When Rb2ZnF2I2 in I4/mmm is calculated with r²SCAN, the average volume per atom is 27.0 Å³/atom.
We ran TPSS on perovskite KNiF3 (biaxially strained by -1.5% in the (001) plane) and found that its largest on-site spin moment is 1.596 Bohr magnetons. As measured, unstrained KNiF3 (perovskite, Pm-3m) has an ordered moment of 2.2 μB (for Ni).
We ran MEAM (force field) on Cr6FeNi5 in Immm and found that its K_0 is 198 GPa.
We ran GGA-PBEsol on Co5GaC2 in Immm (biaxially strained by +1% in the (001) plane) and found that its electronic DOS in a window of about ±0.4 eV centered on the Fermi energy is 0.870 states/eV per atom, its largest on-site spin moment is 0.865 Bohr magnetons, its strain energy is 2.022 meV atom⁻¹ and its half-trace of the in-plane stress tensor (compression negative) is 3.239 GPa.
We ran r²SCAN on Ba5Sr3Ca2Zn2 in I4mm (I4mm order with 53% unlike pairs) and found that its formation energy is -0.04 eV atom⁻¹.
We ran TASK on FeAgCu2 in I-4m2 and found that its total magnetic moment per atom is 0.81 μB/atom.
When Al2B6N5P3 in P3m1 (-1% uniaxial strain along [1-100]) is calculated with GGA-PBEsol, the reflectivity at 589 nm is 23.23 %, the index of refraction at 589 nm is 2.860, the absorption index k at 589 nm is 0.047, the index of refraction at 193 nm is 3.009 and the absorption index k at 193 nm is 1.527.
When HgS in P3m1 is calculated with HISS+SOC, the calculated lowest direct band-gap energy E_dir is 0.797 eV and the m_h* (harmonic average over directions) is 0.196 m0. Experimentally, HgS (cinnabar (alpha), P3121) has a band gap of 2.1 eV (direct).